Pb (111) on orthorhombic perovskite-type NaTaO3 (001) / r²SCAN+rVV10 (remark: this method failed a lab check: a work of adhesion's change between two substrates) / ideal work of separation 0.39 J m-2 / work of adhesion Wad (at most 2γ_metal) 0.39 J m-2 / contact angle θ 99 °
crystalline Au3Ir on amorphous Al2O3 with 2 O/nm² between them / r²SCAN with HSE06 band edges (remark: a learned potential made the glass; doubtful) / EF − Ev at the interface 2.536 eV
largely disordered Al3Hf–HfSiO4 interface, with 7 interfacial O atoms per nm² / r²SCAN (remark: a learned potential made the glass) / work function Φ of the detached electrode 4.092 eV
CaSi/Si (100) interface, with In segregation / r²SCAN / energy per unit interface area 0.49 J m-2
orthorhombic Sr3GeO (100)/cubic C (110) / r²SCAN+rVV10 with HSE06 band edges / Ev(Sr3GeO) - Ev(C) 1.61 eV / Ec(Sr3GeO) - Ec(C) -3.04 eV
P63/mmc Mg(0001) on P-3m1 Pd3P2S8(0001) / r²SCAN+rVV10 (remark: this method failed a lab check: work of separation) / ideal work of separation 0.66 J m-2
TiGa3 on AlN(000-1) / r²SCAN with HSE06 band edges (remark: this method failed its lab check) / Ec − EF at the interface 2.06 eV / EF − Ev at the interface 3.55 eV
B1 NaH (100)/cubic SrTe (100) / r²SCAN+rVV10 with HSE06 band edges / Ev(NaH) - Ev(SrTe) -0.99 eV / Ec(NaH) - Ec(SrTe) 1.71 eV
trigonal Te (10-10)/monoclinic Li3TaO4 (001) / r²SCAN+rVV10 with HSE06 band edges / Ev(Te) - Ev(Li3TaO4) 2.70 eV / Ec(Te) - Ec(Li3TaO4) -3.04 eV
Ag (111) on calcium hexaboride-type YB6 (111) / r²SCAN+rVV10 / ideal work of separation 1.37 J m-2 / work of adhesion Wad (at most 2γ_metal) 1.37 J m-2 / contact angle θ 84 ° / equilibrium interface separation deq 2.09 angstrom
tetragonal SrO2 (001)/tetragonal InGaAs2 (100) [zincblende (110)] / r²SCAN+rVV10 / ideal work of separation 0.59 J m-2 / minimum distance across the interface d_min 1.74 angstrom / interfacial dipole -0.38 eV
L12 ThRh3 (111)/hexagonal Ba4Ta2O9 (0001) / r²SCAN+rVV10 / minimum distance across the interface d_min 2.43 angstrom